First-principles data

cassiterite (SnO2)
functional: PBEsol
relative energy vs. the P6422 polymorph: -483.2 meV/atom

monoclinic CsLiH4SO5 [Cm, No. 8], ε_biax = -3% in the (001) plane
functional: PBE
remark: doubtful
mh* (harmonic average over directions): 3.297 m₀

monoclinic LuGa3O6 [Cm, No. 8]
functional: PBEsol
remark: doubtful
mh* (harmonic average over directions): 0.874 m₀

trigonal TiCrN2 [P3m1, No. 156]
functional: PBE
average volume per atom: 11 A^3/atom